DFT results

| crystal | space group | functional | result |
|---|---|---|---|
| C4H12Cl4Se2Te | P21/c | r2SCAN+rVV10 | calculated smallest direct gap 1.95 eV; calculated electronic band gap Eg with SOC included 1.75 eV |
| C7H13ClOPdS | P-1 | r2SCAN+rVV10 | calculated smallest direct gap 2.21 eV |
| rhombohedral Sr6YAl(BO3)6 | R-3 | DFT-HSE06 | calculated smallest direct gap 6.85 eV; calculated electronic band gap Eg with SOC included 6.82 eV |
| Rb3EuSi2O7 | P63/mmc | DFT-HSE06 | calculated smallest direct gap 3.25 eV |